Calculated properties

Within PW91, the (110) surface of Al2PAs (space group Pmn21) (3.4 Å film) is found to have an electron affinity of 3.10 eV.

A (010) slab of Ta2MoCN2 (space group Amm2, no. 38) (18.2 Å thick film) was studied in GGA-PBEsol, where its density of states within about 0.2 eV of the Fermi level equals 0.375 states/eV per atom.

Within HSE06 hybrid DFT, wurtzite HgSe (space group P63mc, no. 186) is found to have a calculated band gap of 0.00 eV. In the lab, HgSe (F-43m) shows a band gap of 0.0 eV (zero-gap material).

Within PBEsol+D3(BJ), Bi4AsTe4Br (space group C2/m) is found to have a calculated band gap of 0.00 eV.

Within GGA-PBE, a gallium atom occupying a tin lattice site in ordered Sn0.125Ge0.875 (space group Pmm2, no. 25) (on 1 of 4 sublattice sites) is found to have a lattice constant a of 4.124 Å, a lattice constant b of 8.276 Å, a lattice constant c of 5.867 Å, a mean distance from the doped site to its 4 nearest neighbours of 2.494 Å and a change in volume per atom of -1.406 %.

Within GGA-PBEsol, SiGe (space group Cm) is found to have a lattice constant a of 9.553 Å, a lattice constant b of 3.918 Å, a lattice constant c of 15.21 Å and a β of the conventional cell of 108.3 °.

Within GGA-PBE, a (110) slab of stishovite (SiO2) (9.0 Å thick film) is found to have a mean distance to the nearest neighbour of 1.746 Å, a distance between the film's outermost nuclei of 8.315 Å and a shortest distance between two atoms of 1.682 Å.

The (11-20) surface of In2AlAsSb2 (space group P3m1) (6.7 Å film) was studied in GGA-PBEsol, where its ionization potential equals 4.75 eV.